## gaseous W(O)Me2, name: dimethyloxotungsten
binary-encounter-Bethe (BEB) theory on Hartree-Fock orbitals with an ωB97M-V threshold results
remark: not checked against measurements; Hartree-Fock's electronic state may differ from DFT's; a ground state's spin is unsure
k_ion (Maxwellian electrons, k_BT = 2 eV): 4.1e-16 m³/s
k_ion (Maxwellian electrons, k_BT = 3 eV): 2.9e-15 m³/s
k_ion (Maxwellian electrons, k_BT = 5 eV): 1.7e-14 m³/s
k_ion (Maxwellian electrons, k_BT = 10 eV): 8.6e-14 m³/s